## NbFe₂Pt (P4/mmm, #123)
DFT-r2SCAN results
states at Fermi level with spin-orbit coupling: 0.50 per eV per atom
cohesive energy with spin-orbit coupling: 5.37 eV/atom

## Y2Au2Ga3 (C2/m)
DFT-r2SCAN results
states at Fermi level with spin-orbit coupling: 0.30 per eV per atom

## Sr₂PtCuN (P4/mmm, #123)
DFT-r2SCAN results
states at Fermi level with spin-orbit coupling: 0.23 per eV per atom

## UCuP₂ (I4/mmm, #139)
DFT-r2SCAN results
states at Fermi level with spin-orbit coupling: 0.69 per eV per atom

## MgAgAu (Cmcm, #63)
DFT-r2SCAN results
states at Fermi level with spin-orbit coupling: 0.24 per eV per atom

## ordered NiPtGe₀.₅Si₀.₅ (P4mm, #99)
DFT-r2SCAN results
states at Fermi level with spin-orbit coupling: 0.12 per eV per atom

## Eu₃Os₄Ge₁₃ (Pm3̄n, #223)
DFT-r2SCAN results
states at Fermi level with spin-orbit coupling: 0.56 per eV per atom

## Co21Sn2B6 (Fm-3m)
DFT-r2SCAN results
states at Fermi level with spin-orbit coupling: 0.92 per eV per atom

## PaOBrCl (R3m, #160)
r2SCAN+rVV10 results
states at Fermi level with spin-orbit coupling: 0.15 per eV per atom

## Ta₂Ru₅ZnB₂ (P4/mbm, #127)
DFT-r2SCAN results
states at Fermi level with spin-orbit coupling: 0.47 per eV per atom
cohesive energy with spin-orbit coupling: 6.44 eV/atom

## Y₆Sn₂SbTe₃ (C2/m, #12)
r2SCAN+rVV10 results
states at Fermi level with spin-orbit coupling: 0.21 per eV per atom

## Sr₃Pt₇In₂ (R3̄m, #166)
DFT-r2SCAN results
states at Fermi level with spin-orbit coupling: 0.47 per eV per atom

## radium (Im3̄m, #229)
DFT-r2SCAN results
states at Fermi level with spin-orbit coupling: 1.01 per eV per atom

## HfPtZn₂ (Cmcm, #63)
DFT-r2SCAN results
states at Fermi level with spin-orbit coupling: 0.27 per eV per atom
cohesive energy with spin-orbit coupling: 4.20 eV/atom

## Zr3Te2S4 (P3m1)
r2SCAN+rVV10 results
states at Fermi level with spin-orbit coupling: 0.15 per eV per atom

## La₃Al₂Sn₄ (C2/m, #12)
DFT-r2SCAN results
states at Fermi level with spin-orbit coupling: 0.52 per eV per atom